Calculated properties

Cl at the Cu(111)/Ta-terminated rock-salt TaN(111) coincidence interface, one impurity atom per 0.72 nm², near-coincidence match of 13:9 surface cells, in-plane rotation 13.9°, misfit accommodated by straining TaN -2.3% and -2.3% by GGA-PBEsol (remark: the same calculation in r2SCAN missed its lab check; an idealized interface, with no sites tried inside the TaN; the partner has distorted; the conductor would break within itself first) -> Δ(2γ_int) per solute atom in the Rice-Wang model, solute on the Cu fracture surface (negative = embrittling) -3.02 eV
Ti at the Σ13 (510)[001] symmetric tilt grain boundary in bcc Mo, solute concentration at the boundary of 1 atom/0.76 nm² by GGA-PBEsol (remark: only its sign in r2SCAN was checked against measurements) -> Rice-Wang change in work of separation per solute atom, solute at its most stable site on either fracture surface (negative if embrittling) -0.16 eV
Mg at the Σ7 symmetric tilt grain boundary with [0001] tilt axis and (21-30) boundary plane in hcp Ru, solute concentration at the boundary of 1 atom/0.61 nm² by r²SCAN (remark: only its sign was checked against measurements; the host has moments that may be an artifact) -> Rice-Wang embrittlement energy per solute atom, signed negative for embrittlers and positive for cohesion enhancers, solute not redistributed after cleavage -0.34 eV, ΔW_sep (solute at its as-cleaved surface site) -0.09 J m-2
In at the coincidence interface of Cu(111) with Ru(0001), one solute atom per 0.72 nm², matched at 13:12 surface cells, rotated by 16.1°, Ru strained by -2.7% and -2.7% by r²SCAN (remark: this method missed its lab check; an idealized interface, with no sites tried inside the Ru; the conductor would break within itself first) -> Δ(2γ_int) per solute atom in the Rice-Wang model, solute on the Ru fracture surface (negative = embrittling) -0.78 eV, change in work of separation per unit area (solute on the Ru fracture surface) -0.17 J m-2
P substituting for Sc at the coincidence interface of Al3Sc(111) with Ti-terminated TiN(111), one solute atom per 0.87 nm², matched at 1:4 surface cells, rotated by 0°, TiN strained by -3.4% and -3.4% by GGA-PBEsol (remark: the same calculation in r2SCAN missed its lab check; an idealized interface, with no sites tried inside the TiN; the conductor would break within itself first) -> ΔW_sep per solute atom (Rice-Wang), solute on the TiN fracture surface, negative for embrittlement -0.09 eV
Mo→Al substitution (Mo in place of Al) at the Σ3 (111)[1-10] symmetric tilt GB in CsCl-structure NiAl, solute concentration at the boundary of 1 atom/0.57 nm² by r²SCAN (remark: not checked against measurements) -> Rice-Wang embrittlement energy per solute atom, signed negative for embrittlers and positive for cohesion enhancers, solute not redistributed after cleavage 1.01 eV, ΔW_sep (solute at its as-cleaved surface site) 0.28 J m-2, E_seg^FS (substitutional in bulk NiAl → as-cleaved surface site, negative = bound) 0.21 eV
S_Si at the (113) twin boundary in C54 TiSi2, one impurity atom per 0.72 nm², a being the shortest cell edge and c the longest by GGA-PBEsol (remark: not checked against measurements; the fracture surfaces are metastable) -> Rice-Wang embrittlement energy per solute atom, signed negative for embrittlers and positive for cohesion enhancers, solute not redistributed after cleavage -1.11 eV
interstitial B at the coincidence interface of NiAl(110) with bcc Ta(110), solute coverage 1 atom per 0.70 nm², 2:3 coincidence cell, 0° rotation, Ta strained 0.1% and 0.1% by GGA-PBEsol (remark: the same calculation in r2SCAN missed its lab check; an idealized interface, with no sites tried inside the Ta; the conductor would break within itself first) -> ΔW_sep per solute atom (Rice-Wang), solute on the NiAl fracture surface, negative for embrittlement 1.92 eV
Ru(0001)/β-Si3N4(0001) CSL heterointerface containing Mn, one impurity atom per 1.58 nm², near-coincidence match of 25:3 surface cells, in-plane rotation 30°, misfit accommodated by straining Si3N4 2.6% and 2.6% by GGA-PBEsol (remark: the same calculation in r2SCAN missed its lab check; an idealized interface, with no sites tried inside the Si3N4; includes a transfer of charge that parted faces wouldn't have) -> ΔW_sep per solute atom (Rice-Wang), solute on the Si3N4 fracture surface, negative for embrittlement 0.25 eV
molybdenum solute at the Σ11[1-10](113) symmetrical tilt grain boundary in face-centered cubic rhodium, solute concentration at the boundary of 1 atom/0.84 nm² by r²SCAN (remark: only its sign was checked against measurements) -> Rice-Wang embrittlement energy per solute atom, signed negative for embrittlers and positive for cohesion enhancers, solute not redistributed after cleavage 0.12 eV, ΔW_sep (solute at its as-cleaved surface site) 0.02 J m-2
interstitial B at the (112)[1-10] symmetric tilt grain boundary in θ-CuAl2, one solute atom per 0.83 nm² by RPBE (remark: not checked against measurements; the fracture surfaces are metastable) -> Rice-Wang change in work of separation per solute atom, solute at its most stable site on either fracture surface (negative if embrittling) -0.30 eV
F-doped Σ7 (321)[-111] symmetric tilt grain boundary in fcc Ir, solute concentration at the boundary of 1 atom/0.83 nm² by RPBE (remark: only its sign in r2SCAN was checked against measurements) -> Rice-Wang embrittlement energy per solute atom, signed negative for embrittlers and positive for cohesion enhancers, solute not redistributed after cleavage -2.80 eV